| Formula | System | Method | Remark | Result |
|---|---|---|---|---|
| surface reaction MoF6(ads) + SiH3(ads) → MoF5(ads) + SiH3F(ads) on Mo(110) | - | harmonic transition-state theory on r2SCAN+rVV10//rev-vdW-DF2 | the same calculation in rev-vdW-DF2 missed its lab check on barriers; only an estimate, as no saddle converged | log10 of the backward rate constant in s⁻¹ (300 °C, per site at unit coverages) -14.9 |
| reaction of adsorbed HF with adsorbed O to form adsorbed OH and adsorbed F on rhodium (111) | - | harmonic transition-state theory on RPBE//rev-vdW-DF2 | - | log10 of the backward rate constant in s⁻¹ (300 °C, per site at unit coverages) 13.1 |
| splitting of chemisorbed SiClI3 into adsorbed SiI3 and a chlorine adatom on Si-terminated MoSi2(112) with the tetragonal structure | - | harmonic transition-state theory on optB88-vdW//rev-vdW-DF2 | the same calculation in rev-vdW-DF2 missed its lab check on barriers; the barrier may be far too high, as the path may not begin at the reactant's lowest pose; DFT didn't follow the whole path; an earlier saddle may be higher | log10 of the backward rate constant in s⁻¹ (300 °C, per site at unit coverages) 2.4; log10 of the reaction probability per collision from the gas (300 °C) 0.0 |
| the reaction SiF* + H* → HF* + Si* on Si-terminated C54-TiSi2(111) | - | harmonic transition-state theory on rev-vdW-DF2 | this method missed its lab check on barriers; the surface itself rearranges; a lower path, on which other bonds change too, may exist | log10 of the backward rate constant in s⁻¹ (300 °C, per site at unit coverages) 8.6 |
| AlH3* + CuI* → AlH3I* + Cu* step on the (001) surface of θ-CuAl2 with Al termination | - | harmonic transition-state theory on RPBE//rev-vdW-DF2 | the surface itself rearranges | log10 of the backward rate constant in s⁻¹ (300 °C, per site at unit coverages) 10.3 |
| reaction Al(Me-amd)(CH3)2* → Al(Me-amd)(CH3)* + CH3* on Ru(0001) | Me-amd: N,N'-dimethylacetamidinate | harmonic transition-state theory on RPBE//rev-vdW-DF2 | - | log10 of the backward rate constant in s⁻¹ (300 °C, per site at unit coverages) 6.4; log10 of the reaction probability per collision from the gas (300 °C) -9.7 |
| Al(CH3)3* + TiI4* -> Al(CH3)3I* + TiI3* on γ-TiAl(110) with Al termination | - | harmonic transition-state theory on rev-vdW-DF2 | this method missed its lab check on barriers; the saddle is only one stage's, and another may be higher; DFT didn't follow the whole path | log10 of the backward rate constant in s⁻¹ (300 °C, per site at unit coverages) 3.0 |
| Nb(CH3)3Cl* dissociation to Nb(CH3)2Cl* + CH3* on NbSi2(10-12)-Si | - | harmonic transition-state theory on r2SCAN+rVV10//rev-vdW-DF2 | the same calculation in rev-vdW-DF2 missed its lab check on barriers; the surface itself rearranges; the path may rise further; the barrier may be too low, as DFT didn't follow the whole path; only an estimate, as no saddle converged | log10 of the backward rate constant in s⁻¹ (300 °C, per site at unit coverages) -1.8 |